Calculated properties

compound; symmetry; case; functional; remark; result
As–Tl pair (neutral atoms, isolated); -; lowest-energy state found, with respect to the isolated atoms; scalar-relativistic r2SCAN; not checked against measurements; "interaction potential at an internuclear distance of 0.8 Å 588.5 eV; interaction potential at an internuclear distance of 0.9 Å 361.2 eV; interaction potential at an internuclear distance of 1 Å 223.0 eV"
amorphous SiO2 film surface with an areal OH density of 4.1/nm²; -; TiBr4 adsorbed, lateral cell area 1.45 nm², under 10 Pa of gas; transition-state theory on optB88-vdW//r2SCAN+rVV10; "not checked against measurements; one patch of a glass that a learned potential made; the reference surface relaxed to a lower form; the slab has a lower form"; log10 of the equilibrium site occupancy (fraction of sites) by the intact molecule at 250 °C, neglecting reactions -6.9
gas-phase negative ion formation via e⁻ + MoO2Cl → MoO2⁻ + Cl; -; -; ωB97M-V//ωB97X-D3(BJ); not checked against measurements; reaction threshold energy from thermochemistry at 0 K 2.45 eV
InGaZnO4 (amorphous, quench rate = 270 K/ps); -; "In atom (neighbours O at 2.05, 2.05, 2.13, 2.33 and 2.34 Å; nearest metal Zn at 2.91 Å; 7.47 Å from the defect) at an O vacancy holding one H (charge 0; as H on metal; the missing O was bonded to 1 In, 1 Ga and 1 Zn; nearest metals Zn at 1.4 Å, Ga at 2.0 Å, In at 3.0 Å, In at 3.2 Å and Ga at 3.3 Å)"; LAK on r2SCAN geometries; "not checked against measurements; a learned potential made the glass; it may ionize in a larger cell; the isotropic part lacks core polarization; this form is never the stable one in HSE06"; "A_iso(¹¹⁵In) 103 MHz; ¹¹⁵In hyperfine coupling tensor principal component (smallest in magnitude) 101 MHz; ¹¹⁵In HFCC (intermediate-magnitude principal component) 101 MHz; principal hyperfine parameter Aii of ¹¹⁵In (largest in magnitude) 108 MHz"
gas-phase reaction Zr(NMe2)3(NEt2) → Zr(NMe2)3 + NEt2; -; -; a collision-limit estimate on PBE0-D3(BJ); not checked against measurements; "log10 of the upper-bound first-order rate constant (s⁻¹) in the high-pressure limit at 200 °C -19.0; log10 of the upper-bound first-order rate constant (s⁻¹) in the high-pressure limit at 300 °C -12.2; log10 of the upper-bound first-order rate constant (s⁻¹) in the high-pressure limit at 400 °C -7.5"
CH2F2 on the Si(100)-(2×1):Cl surface, one Cl on every dimer atom; -; intact molecule, surface coverage 0.85 nm^-2; r2SCAN+rVV10; -; "net QTAIM charge of the adsorbate -0.01 e; ΔE_vac on adsorption 0.25 eV"
surface step CH3C(C)CHC(CH2)CH2* + O* → CH3C(C)CC(CH2)CH2* + OH* on the (10-15) face of ruthenium; -; -; harmonic transition-state theory on RPBE//rev-vdW-DF2; -; "log10 of the site-normalized forward rate constant in s⁻¹ at unit coverages, 200 °C -4.2; log10 of the site-normalized forward rate constant in s⁻¹ at unit coverages, 300 °C -1.1; log10 of the site-normalized forward rate constant in s⁻¹ at unit coverages, 400 °C 1.1; log10 kb (s⁻¹ per site, unit coverages) at 300 °C 1.9"
O-deficient site (V_O) with added S close to the a-HfO2/a-In2O3 interface; -; d_int = 2.0 Å (in a-HfO2, from interface #1); TASK; "one site in one model; a metastable level in HSE06; the same calculation in HSE06 missed its lab check"; thermodynamic transition level ε(+1/0) relative to the valence band maximum of amorphous In2O3 1.36 eV
gas-phase dissociation GeCl3(OPh) → GeCl2(OPh) + Cl; -; -; r2SCAN-D4//ωB97X-D3(BJ); not checked against measurements; bond dissociation energy at 0 K 3.74 eV
gas-phase reaction Al(EtCp)(CH3)2 → Al(cyclo[C(CH2CH2)CHCHCHCH])(CH3) + CH4; -; -; PBE0-D3(BJ); not checked against measurements; "reaction enthalpy at 298 K 61.7 kJ mol⁻¹; entropy of reaction at 298 K and 1 bar 114 J/(mol K)"
TiN(111), with a full layer of O in the places of the next N, and H on one O in three; -; "surface O atom (bonded to 3 Ti; accepting an H bond from N; 0.1 Å below the adsorbate-free surface's top heavy atom) beside reacted SiMe2(NMe2)2 (turned into C6H19N2Si (with H from the slab, with no bond to the surface)), coverage 1.08 per nm²"; r2SCAN+rVV10; "an idealized termination; other products may be lower"; "shortest O–Ti bond length 2.03 Å; max. O-Ti bond distance 2.04 Å; d(H···A) of the H-bond accepted from N 1.50 Å"
the aqueous equilibrium [GeCl3(OH)] + Cl⁻ + H⁺ ⇌ [GeCl4] + H2O; -; -; PBE0-D3(BJ)/SMD//B3LYP-D4 with no outer waters and a literature proton hydration energy; not checked against measurements, and ωB97M-V/SMD's mean absolute error on binding constants is 8.1 log units; log K at 25 °C 3.5
tetragonal (P42/nmc) ZrO2 with Si on 3.12% of the cation sites and uncompensated vacancies on 1.56% of the O sites; -; stress-free, one quasi-random Zr31SiO63 cell; hybrid DFT (HSE06); not checked against measurements; one third of the trace of the optical dielectric tensor 4.87
monoclinic hafnium oxide; P21/c, monoclinic; W_Hf-O_i pair, lowest formation energy configuration for each q; DFT (r2SCAN); "the supercell may bias an open shell's anisotropy; not checked against measurements"; "strain derivative of the defect formation energy, dE_f/dε, for biaxial tension in the (001) plane, q = -1, EF at the VBM 129 meV/%; dE^f/dε under [100] uniaxial tension, charge state -1, EF = EV 55 meV/%"
N–Se pair (neutral atoms, isolated); -; lowest state found, positive when the dipole vector (− to +) points toward Se; scalar-relativistic r2SCAN; -; "dipole moment function μ(R) at R = 0.9 Å 0.52 D; dipole moment function μ(R) at R = 1 Å 1.06 D; dipole moment function μ(R) at R = 1.1 Å 1.49 D; dipole moment function μ(R) at R = 1.2 Å 1.82 D; dipole moment function μ(R) at R = 1.3 Å 2.03 D; dipole moment function μ(R) at R = 1.4 Å 2.14 D"
Cu(111) (clean surface); -; "reaction [C4H9S]* + AlMe2(OiPr) → Me* + [C4H9S]AlMe(OiPr) (AlMe2(OiPr) = isopropoxodimethylaluminium) at a full inhibitor layer of butanethiol (bound by BuSH → C4H9S* + ½ H2; 6.1 per nm²), lateral cell area 1.48 nm², under 10 Pa of gas"; transition-state theory on rev-vdW-DF2//r2SCAN+rVV10; "not checked against measurements; from a constrained structure, not a true saddle; the final products' energy is unknown; with estimated vibrations"; "log10 of net reaction events per site per second at 150 °C, disregarding competing reactions -43.4; log10 of net reaction events per site per second at 250 °C, disregarding competing reactions -35.4; log10 of net reaction events per site per second at 350 °C, disregarding competing reactions -30.0"
4H-silicon carbide; -; P_C-V_Si pair, C at the h site, Si at the k site, total moment 1 μB for q = -2 and 0 μB for q = -3, metastable geometry for q = -3; DFT (r2SCAN); the same atoms are lower as another defect; "configuration-coordinate difference ΔQ between the q = -2 and q = -3 equilibrium geometries 1.02 amu^½ Å; max. atomic displacement, -2/-3 0.12 Å"
4H-SiC (P63mc) with P on 6.25% of the C sites (3.0×10²¹ cm⁻³); -; periodic array of neutral dopants, site beside 4 Si (hexagonal), at the undoped r2SCAN lattice, site symmetry 3m, no spin-orbit coupling; HSE06 on r2SCAN geometries; not checked against measurements; calculated bandgap of the undoped material 3.137 eV
gaseous GeF2; -; name: difluorogermylene; ωB97M-V//ωB97X-D3(BJ); -; vertical ionization energy 11.85 eV
non-crystalline In-Zn oxide of metal composition In:Zn = 5:1; -; "O atom (bonded to 3 In; 3.45 Å from the defect) at an O vacancy holding one H (charge +1; as H on metal; the missing O was bonded to 4 In; nearest metals In at 2.0 Å, In at 2.2 Å, In at 2.8 Å, In at 3.0 Å and In at 3.6 Å)"; DFT (r2SCAN); "not checked against measurements; a learned potential made the glass; without the cell's charged background, about 0.2 eV higher per unit of positive charge; with the core hole its sign may differ"; "O 1s binding energy shift in the initial-state approximation, relative to the O mean in the pristine film -0.04 eV; initial-state chemical shift of the O 1s XPS binding energy from the same atom's defect-free value 0.08 eV"
isolated slab with 4 metal-atom layers built from bulk P42/nmc ZrO2 in the (001) orientation; -; Miller indices based on a 3.6 × 3.6 × 5.2 Å unit cell, relaxed in-plane lattice constants, areas taken before relaxation, unpassivated; LDA on r2SCAN+rVV10 geometries; "not checked against measurements; the film left that phase as it relaxed, and what it became depends on the search"; "surface excess energy per unit area relative to the parent crystal, averaged over both sides 1.170 J m⁻²; energy difference E − Em (m: bulk monoclinic P21/c phase) 526.7 meV per cation; absolute vacuum-level difference between the two surfaces 0.00 eV"
gas-phase dissociative ionization e⁻ + Co(MeCp)(CO) → Co(MeCp) + CO⁺ + 2 e⁻; -; -; r2SCAN-D4//ωB97X-D3(BJ); not checked against measurements; reaction threshold energy from thermochemistry at 0 K 16.50 eV
dissociative ionization of gas-phase CrH2 by electron impact to give CrH⁺ + H + 2e⁻; -; -; CCSD(T)//ωB97X-D3(BJ); not checked against measurements; reaction threshold energy from thermochemistry at 0 K 9.72 eV
gas-phase abstraction TaH3Cp2 + OH → TaH2Cp2 + H2O; -; -; ωB97X-D3(BJ); -; "ΔS_rxn at 298 K and 1 bar 12.9 J/(mol K); zero-point energy correction to the reaction enthalpy 7.6 kJ mol⁻¹"
gas-phase dissociation Mo(EtCp)(CO) → Mo(CO) + EtCp; -; -; r2SCAN-D4//ωB97X-D3(BJ); not checked against measurements; bond dissociation energy at 0 K 3.82 eV
gas-phase reaction AlH3(NMe3) → AlH2(NMe3) + H; -; -; a collision-limit estimate on ωB97M(2)//PBE0-D3(BJ); not checked against measurements; "log10 of the upper-bound first-order rate constant (s⁻¹) in the high-pressure limit at 200 °C -24.0; log10 of the upper-bound first-order rate constant (s⁻¹) in the high-pressure limit at 300 °C -16.8; log10 of the upper-bound first-order rate constant (s⁻¹) in the high-pressure limit at 400 °C -11.7"
the gas-phase reaction Si(CH3)2(N(CH3)2)2 + Si(OH)(NH2)3 → Si(CH3)2(N(CH3)2)(OSi(NH2)3) + HN(CH3)2; -; "second reactant: a molecular model of a silanol on nitride; surface modeled: silicon nitride"; r2SCAN-D4//ωB97X-D3(BJ); "not checked against measurements; part of the path wasn't followed, so the barrier may be higher"; ΔH‡ (298 K, singlet path, vs. separated reactants) 51.7 kJ mol⁻¹
gas-phase dissociative electron attachment e⁻ + CoCp(NH3) → Co(NH3) + Cp⁻; -; -; ωB97M-V//ωB97X-D3(BJ); "not checked against measurements; a ground state's spin is unsure"; reaction threshold energy from thermochemistry at 0 K 1.71 eV
Si0.5Ge0.5(100)-(2×1) with Cl-capped dimers (one Cl per dimer atom) and adsorbed NH3; -; intact molecule, surface coverage 0.82 nm^-2; r2SCAN+rVV10; one random arrangement of the alloy; "shortest N_ads–Si_surf bond distance 2.08 Å; min. d(H···Cl), H-bond with the adsorbed molecule's N-H as the donor 2.45 Å; largest change in d(N–H) from the free to the adsorbed molecule 0.010 Å"
gaseous Ga(OH)3; -; name: trihydroxogallium; binary-encounter-Bethe (BEB) theory on Hartree-Fock orbitals with an ωB97M-V threshold; not checked against measurements; "ionization rate constant Kiz for Maxwellian electrons at Te = 2 eV 7.2e-17 m³/s; ionization rate constant Kiz for Maxwellian electrons at Te = 3 eV 8e-16 m³/s; ionization rate constant Kiz for Maxwellian electrons at Te = 5 eV 6.7e-15 m³/s; ionization rate constant Kiz for Maxwellian electrons at Te = 10 eV 4.2e-14 m³/s"
the gas-phase dissociative electron attachment e⁻ + CH3CF2CH3 → CH3CFCH3⁻ + F; -; parent molecule: 2,2-difluoropropane; r2SCAN-D4//ωB97X-D3(BJ); not checked against measurements; reaction threshold energy from thermochemistry at 0 K 5.06 eV
rock salt AlN with Ca on 12.5% of the cation sites and Hf on 12.5% of the cation sites; -; stress-free, one quasi-random Al36Ca6Hf6N48 cell; HSE06 on r2SCAN+rVV10 geometries; this method missed its lab check; calculated E_gap (counting any defect levels) 2.79 eV